First-principles data

compound	symmetry	system	method	remark	result
MgO	-	F-B pair ($\mathrm{F_{O}}$–$\mathrm{B_{Mg}}$), charge +1, spin 1/2, about Cs symmetry, nucleus: O with 1 B at 1.53 Å and 5 Mg at 2.09 to 2.40 Å, 1.53 Å from the atom with the most spin, mean of 2 alike	DD-PBE0 on HSE06 geometries	-	isotropic hyperfine interaction with the oxygen-17 nucleus -68.3 MHz; ¹⁷O dipolar hyperfine coupling T (A∥ = a$_{iso}$ + 2T) -7.61 MHz; ¹⁷O quadrupolar coupling constant C$_Q$ -4.26 MHz; ∫(ρ↑ − ρ↓) dV over the atom's Voronoi cell 0.053 electrons
tetragonal GeO$_2$	-	Al-Al pair ($\mathrm{Al_{Ge}}$–$\mathrm{Al_{Ge}}$), charge -1, spin 1/2, about Cs symmetry, nucleus: O with 2 Ge at 1.85 to 1.88 Å and 1 Al at 1.88 Å, 2.65 Å from the atom with the most spin, mean of 2 alike	DD-PBE0 on HSE06 geometries	-	isotropic hyperfine interaction with the oxygen-17 nucleus -3.05 MHz; ¹⁷O dipolar hyperfine coupling T (A∥ = a$_{iso}$ + 2T) -4.37 MHz; ¹⁷O quadrupolar coupling constant C$_Q$ 6.33 MHz; ∫(ρ↑ − ρ↓) dV over the atom's Voronoi cell 0.022 electrons
α-quartz O$_2$Si	-	Zr-Zr pair ($\mathrm{Zr_{Si}}$–$\mathrm{Zr_{Si}}$), charge -1, spin 1/2, about C1 symmetry, nucleus: O with 1 Si at 1.59 Å and 1 Zr at 1.97 Å, 1.97 Å from the atom with the most spin	HSE06 hybrid DFT	a lower, rearranged state exists	isotropic hyperfine interaction with the oxygen-17 nucleus -11.8 MHz; ¹⁷O dipolar hyperfine coupling T (A∥ = a$_{iso}$ + 2T) -2.23 MHz; ¹⁷O quadrupolar coupling constant C$_Q$ -2.69 MHz; η$_Q$ 0.29; ∫(ρ↑ − ρ↓) dV over the atom's Voronoi cell 0.020 electrons; l = 0 projected spin population in the atom's PAW sphere 0.001 electrons
α-Al$_2$O$_3$	-	Zn-Ge pair ($\mathrm{Zn_{Al}}$–$\mathrm{Ge_{Al}}$), charge +1, spin 1/2, about C1 symmetry, nucleus: O with 3 Al at 1.86 to 1.96 Å and 1 Zn at 2.08 Å, with the most spin	PBEsol on HSE06 geometries	-	isotropic hyperfine interaction with the oxygen-17 nucleus -16.1 MHz; ¹⁷O dipolar hyperfine coupling T (A∥ = a$_{iso}$ + 2T) -27.3 MHz; ¹⁷O quadrupolar coupling constant C$_Q$ -2.56 MHz; ∫(ρ↑ − ρ↓) dV over the atom's Voronoi cell 0.171 electrons
monoclinic HfO2	P21/c	Ca on Hf's site, charge -1, spin 1/2, about C1 symmetry, nucleus: O with 3 Hf at 2.04 to 2.16 Å, 2.65 Å from the atom with the most spin	HSE06 hybrid DFT	this charge is never the stable one	isotropic hyperfine interaction with the oxygen-17 nucleus -13.3 MHz; ¹⁷O dipolar hyperfine coupling T (A∥ = a$_{iso}$ + 2T) -12.8 MHz; ¹⁷O quadrupolar coupling constant C$_Q$ -1.38 MHz; η$_Q$ 0.51; ∫(ρ↑ − ρ↓) dV over the atom's Voronoi cell 0.073 electrons; l = 0 projected spin population in the atom's PAW sphere 0.002 electrons
monoclinic Ga$_2$O$_3$	-	K replacing Ga ($\mathrm{K_{Ga}}$), charge +2, spin 2, on the Ga site with 4 O at a mean 1.84 Å, about C1 symmetry, nucleus: O with 2 Ga at 1.87 to 1.96 Å and 1 K at 2.36 Å, 3.69 Å from the atom with the most spin	PBEsol on HSE06 geometries	a lower, rearranged state exists; the ground state is unsure	isotropic hyperfine interaction with the oxygen-17 nucleus -8.47 MHz; ¹⁷O dipolar hyperfine coupling T (A∥ = a$_{iso}$ + 2T) -23.4 MHz; ¹⁷O quadrupolar coupling constant C$_Q$ -8.66 MHz; ∫(ρ↑ − ρ↓) dV over the atom's Voronoi cell 0.627 electrons
rutile O$_2$Sn	-	In-In pair ($\mathrm{In_{Sn}}$–$\mathrm{In_{Sn}}$), charge -1, spin 1/2, about Cs symmetry, nucleus: O with 1 Sn at 2.12 Å and 2 In at 2.21 to 2.25 Å, with the most spin	r2SCAN on HSE06 geometries	in a test radical the isotropic part was over 25% off the all-electron value	isotropic hyperfine interaction with the oxygen-17 nucleus -83.5 MHz; ¹⁷O dipolar hyperfine coupling T (A∥ = a$_{iso}$ + 2T) -108 MHz
HfZrO4	Pc	W on Hf's site next to a vacancy of O, polar orthorhombic phase, Hf and Zr in alternate (001) planes, charge +3, spin 1/2, on the O site with 2 Hf and 2 Zr at a mean 2.19 Å, about C1 symmetry, nucleus: O with 1 W at 1.98 Å and 2 Zr at 2.08 to 2.21 Å, 1.98 Å from the atom with the most spin	r2SCAN on HSE06 geometries	in a test radical the isotropic part was over 25% off the all-electron value	isotropic hyperfine interaction with the oxygen-17 nucleus -8.17 MHz; ¹⁷O dipolar hyperfine coupling T (A∥ = a$_{iso}$ + 2T) -7.83 MHz
bixbyite In$_2$O$_3$	#206	N at an interstitial site ($\mathrm{N_{i}}$), charge +2, spin 1/2, about C1 symmetry, nucleus: O with 1 N at 1.34 Å and 2 In at 2.21 to 2.27 Å, 1.34 Å from the atom with the most spin	r2SCAN on HSE06 geometries	in a test radical the isotropic part was over 25% off the all-electron value	isotropic hyperfine interaction with the oxygen-17 nucleus -23.5 MHz; ¹⁷O dipolar hyperfine coupling T (A∥ = a$_{iso}$ + 2T) -26.3 MHz
baddeleyite (O$_2$Zr)	-	Pd replacing Zr ($\mathrm{Pd_{Zr}}$), charge -3, spin 1/2, about C1 symmetry, nucleus: O with 2 Zr at 1.96 to 2.05 Å and 1 Pd at 2.16 Å, 2.16 Å from the atom with the most spin	HSE06 hybrid DFT	-	isotropic hyperfine interaction with the oxygen-17 nucleus -54.6 MHz; ¹⁷O dipolar hyperfine coupling T (A∥ = a$_{iso}$ + 2T) -7.20 MHz; ¹⁷O quadrupolar coupling constant C$_Q$ -1.22 MHz; η$_Q$ 0.06; ∫(ρ↑ − ρ↓) dV over the atom's Voronoi cell 0.049 electrons; l = 0 projected spin population in the atom's PAW sphere 0.006 electrons
wurtzite ZnO	P63mc	Cu on Zn's site next to Sn on Zn's site, charge +2, spin 1/2, about C1 symmetry, nucleus: O with 4 Zn at 1.96 to 1.98 Å, 4.88 Å from the atom with the most spin	HSE06 hybrid DFT	-	isotropic hyperfine interaction with the oxygen-17 nucleus -1.49 MHz; ¹⁷O dipolar hyperfine coupling T (A∥ = a$_{iso}$ + 2T) -0.65 MHz; ¹⁷O quadrupolar coupling constant C$_Q$ -0.25 MHz; η$_Q$ 0.29; ∫(ρ↑ − ρ↓) dV over the atom's Voronoi cell 0.003 electrons; atomic p spin population ρ$_p$ (PAW sphere) 0.003 electrons
HfO$_4$Si	#141	vacancy-P pair ($\mathrm{V_{Hf}}$–$\mathrm{P_{Si}}$), charge 0, spin 1/2, about C1 symmetry, nucleus: O with 1 Si at 1.63 Å and 2 Hf at 2.10 to 2.33 Å, 2.76 Å from the atom with the most spin	DD-PBE0 on HSE06 geometries	this charge is never the stable one	isotropic hyperfine interaction with the oxygen-17 nucleus -6.36 MHz; ¹⁷O dipolar hyperfine coupling T (A∥ = a$_{iso}$ + 2T) -5.27 MHz; ∫(ρ↑ − ρ↓) dV over the atom's Voronoi cell 0.027 electrons